Compound & Space group & Case & Functional & Calculated smallest direct gap [eV] & experiment \\
\hline
AgAlO2 & P63/mmc & +4.5% biaxial strain in the (0001) plane, other dimensions held & PBE & 2.570 & - \\
AlGaInP₃ & P3m1, No. 156 & - & HSE06 & 1.855 & - \\
wurtzite copper monochloride & - & uniaxial strain ∥ [11-20]: -1% & PBE+D4 & 0.370 & unstrained CuCl (zincblende, F-43m): band gap 3.43 eV (4.2 K, direct) \\
BaO₆PbZr₂ & P4/mmm, No. 123 & - & HSE06@PBE & 4.868 & - \\